First-principles data

We ran MACE-MPA-0 (machine-learned potential) on Ti3O (space group Cmcm, No. 63) and found that its energy of formation is -1.3 eV/atom. We ran PET-OMat-S (machine-learned potential) on Pt2NiIn (space group P4/mmm, No. 123) and found that its energy of formation is -0.3 eV/atom. We ran PET-OMat-S (machine-learned potential) on SrSn2Te3 (space group P-3m1, No. 164) and found that its energy of formation is -0.8 eV/atom. When MgLaZn2Cd (space group I-4m2, No. 119) is calculated with TM, the energy of formation is -0.2 eV/atom. When AgCuIn2Se3S (space group P1) is calculated with rev-vdW-DF2 (remark: doubtful: it includes the strain energy of another functional's geometry), the energy of formation is -0.4 eV/atom. We ran RPA@r2SCAN on ZnCd3O4 (space group Pmmm, No. 47) and found that its energy of formation is -1.3 eV/atom. We ran mBEEF on MoGeSi (space group C2/c, No. 15) (remark: doubtful: it includes the strain energy of another functional's geometry) and found that its energy of formation is -0.2 eV/atom. When Ac2AlInTe4 (space group Pm, No. 6) is calculated with r2SCAN meta-GGA, the energy of formation is -1.2 eV/atom. When Co5Ga (space group Cmmm, No. 65) is calculated with DFT (PBEsol), the energy of formation is -0.1 eV/atom. We ran HSE06 hybrid DFT on Hf6AuSn (space group Pm-3, No. 200) and found that its energy of formation is -0.2 eV/atom. We ran r2SCAN meta-GGA on Cu2InGaO4 (space group C2/m) and found that its energy of formation is -1.4 eV/atom. We ran HSE06+D3(BJ) on Pt3Te5Se (space group R3) and found that its energy of formation is -0.5 eV/atom.